Formula	Space group	Functional	Remark	Magnetization M [Bohr magnetons per atom]
TmMg3	C2/m	DFT (PBE)	4f moments left out	0.00
KClO2 (potassium chlorite)	Cmcm	r2SCAN meta-GGA	-	0.00
Mn6Cr2O9	R-3	r2SCAN+U	-	0.00
Bi2Mg3Al2Te3	Imm2	r2SCAN meta-GGA	-	0.00